1. hexagonal Al3Ni2CoHf3 (space group No. 189): DFT-r2SCAN CIELAB lightness 81, a* (CIELAB colour) -2, colour coordinate b* 3, CIELAB chroma C* 4
2. tetragonal In2TiMg (space group No. 123): DFT-r2SCAN shortest Mg–In bond length 3.04 angstrom, shortest Ti–In bond length 3.04 angstrom
3. monoclinic ZrRb2Te3 (space group No. 14): r2SCAN+rVV10 average volume of rubidium atoms by Bader partitioning 30.5 Å^3, average volume of zirconium atoms by Bader partitioning 15.3 Å^3, average volume of tellurium atoms by Bader partitioning 50.0 Å^3
4. monoclinic HfU2Rb2Te6 (space group No. 12): r2SCAN+rVV10 net magnetization 0.55 μB per atom
5. tetragonal IrCo3La2As4 (space group No. 115): DFT-r2SCAN intraband plasma frequency 2.44 eV, RMS Fermi velocity 2.88 ×10⁵ m/s, ρ·λ 27.5 ×10⁻¹⁶ Ω m², smallest principal plasma frequency 1.93 eV, maximum Drude plasma frequency 2.65 eV, ρ0λ along the best axis 24.1 ×10⁻¹⁶ Ω m²
6. monoclinic GaLi3K2O4 (space group No. 14): DFT-r2SCAN bulk modulus B 64 GPa
7. triclinic OsCuF6 (space group No. 2): r2SCAN+U V/N 12.6 Å3/atom
8. tetragonal InGeMoO6 (space group No. 102): r2SCAN+U Bader partial charge averaged over In sites 2.04 e, Bader partial charge averaged over Ge sites 2.56 e, Bader partial charge averaged over Mo sites 2.70 e, Bader partial charge averaged over O sites -1.22 e